Calculated properties

compound, symmetry, case, method, remark, surface formation energy [J m⁻²]
Tb₂(CN₂)NBr, Cmmm, (2 0 1) facet, DFT-r2SCAN, -, 0.70
LiScO2, I41/amd, (100) surface, DFT-r2SCAN, -, 1.05
ordered ZnSn₀.₅Ge₀.₅N₂, Pc, (1 1 0) facet, DFT-r2SCAN, may be polar, 1.71
NaCl-type mercury(II) telluride, -, (2 2 1) facet, r2SCAN+rVV10, perhaps lowered by a distortion, 0.39
YCuSb2, P4/nmm, (001) surface, DFT-r2SCAN, -, 0.69
dizinc titanate (Zn₂TiO₄), P4₃22, (1 0 0) facet, r2SCAN+rVV10, -, 1.49
Li₂Cd₂O₃, C2/m, (2 0 1) facet, DFT-r2SCAN, -, 0.53
FeB4, Pnnm, (101) surface, DFT-r2SCAN, -, 1.81
Co₂ZnSi, Fm3̄m, (1 1 0) facet, DFT-r2SCAN, -, 1.81
In₅Te₃, Cmcm, (1 1 2) facet, r2SCAN+rVV10, -, 0.33
TlBaAg2Te4, I4mm, (001) surface, r2SCAN+rVV10, -, 0.31
NiAsO3, P1, (-121) surface, DFT-r2SCAN, -, 0.83
Mg₂HfO₄, C2/m, (1 0 0) facet, DFT-r2SCAN, -, 0.82
Cu2ZnSiTe2Se2, Fmm2, (113) surface, r2SCAN+rVV10, -, 0.55
Ba₆Bi₃O₂, I4/mmm, (0 0 1) facet, r2SCAN+rVV10, -, 0.32
ordered MgGeAs₁.₅P₀.₅, C2, (1 1 1̄) facet, DFT-r2SCAN, -, 0.70
Y₃HfAs₄, Cmmm, (0 1 0) facet, DFT-r2SCAN, -, 0.75
MgPo, F-43m, (211) surface, DFT-r2SCAN, -, 0.42
TiCrC₂, P6₃/mmc, "(101̄0) facet, nonmagnetic calculation", DFT-PBEsol, -, 2.78
Cu₂ZnSiSe₂S₂, P1, (1 0 1) facet, DFT-r2SCAN, -, 0.49
Hg₂GeTe₄, I4̄, (1 0 1) facet, r2SCAN+D4, may be polar, 0.38
InSb₂Te, P4/mmm, (3 1 0) facet, r2SCAN+rVV10, -, 0.47
Mg₅CdS₆, P31m, (213̄0) facet, DFT-r2SCAN, -, 0.62
Sc₅P₄Se, I4/m, (3 1 0) facet, DFT-r2SCAN, -, 0.77